First-principles data

With PBEsol, we obtain for In$_{2}$Al$_{4}$N$_{3}$As$_{3}$ (space group #156) (+4.5% shear deformation between [0001] and [1-100]) an electronic DOS in a window of about ±0.4 eV centered on the Fermi energy of 0.123 states/eV per atom, a strain energy of 3.017 meV per atom and a shear stress of 1.296 GPa. Calculations on Co9CuSn2 (space group P-3m1) with r²SCAN yield an electronic DOS in a window of about ±0.4 eV centered on the Fermi energy of 0.809 states/eV per atom, a spin polarization near E$_{F}$ of -61.01 % and a maximum local spin moment of 2.105 μB. Calculations on CuV$_{3}$O$_{8}$ (space group #12) (+1% isotropic strain within the (010) plane) with r²SCAN (remark: doubtful) yield an electronic DOS in a window of about ±0.4 eV centered on the Fermi energy of 0.233 states/eV per atom and a strain energy of 15.86 meV per atom. With r²SCAN, we obtain for Rh$_{3}$Cu$_{2}$Ag$_{2}$ (space group #139) an electronic DOS in a window of about ±0.4 eV centered on the Fermi energy of 0.827 states/eV per atom, a spin polarization near E$_{F}$ of -16.72 %, a maximum local spin moment of 0.780 μB and a configurational energy (Cmcm ordering taken as zero) of -18.21 meV per atom. Calculations on Au$_{6}$InSn (space group #47) with LDA yield an electronic DOS in a window of about ±0.4 eV centered on the Fermi energy of 0.333 states/eV per atom. With TASK, we obtain for VAl$_{2}$Fe (space group #66) an electronic DOS in a window of about ±0.4 eV centered on the Fermi energy of 0.571 states/eV per atom, a spin polarization near E$_{F}$ of 11.10 % and a maximum local spin moment of 2.781 μB. Calculations on NbAu (space group Pnma) with LDA yield an electronic DOS in a window of about ±0.4 eV centered on the Fermi energy of 0.827 states/eV per atom. Calculations on Ir$_{2}$AgRh$_{3}$Ni$_{2}$Al$_{8}$ (space group #38) with r²SCAN yield an electronic DOS in a window of about ±0.4 eV centered on the Fermi energy of 0.375 states/eV per atom. Calculations on Mo$_{7}$Co$_{6}$ (space group #166) (+4.5% [1-100] uniaxial strain, lateral dimensions fixed) with HSE06 yield an electronic DOS in a window of about ±0.4 eV centered on the Fermi energy of 0.582 states/eV per atom, a strain energy of 32.14 meV per atom and an applied uniaxial stress (σ > 0 for tension) of 17.41 GPa. Calculations on V$_{2}$O$_{5}$ (space group #139) (keeping the Nb$_{2}$O$_{5}$ lattice) with PBEsol yield an electronic DOS in a window of about ±0.4 eV centered on the Fermi energy of 0.299 states/eV per atom and a maximum local spin moment of 0.411 μB. Calculations on Tl2BiO5 (space group C2/c) with TM yield an electronic DOS in a window of about ±0.4 eV centered on the Fermi energy of 0.197 states/eV per atom. Calculations on Sn$_{4}$S$_{5}$Te$_{3}$ (space group #156) (+2% [1-100] uniaxial strain, lateral dimensions fixed) with r²SCAN+D3(BJ) yield an electronic DOS in a window of about ±0.4 eV centered on the Fermi energy of 0.232 states/eV per atom, a strain energy of 2.518 meV per atom and an applied uniaxial stress (σ > 0 for tension) of 1.722 GPa.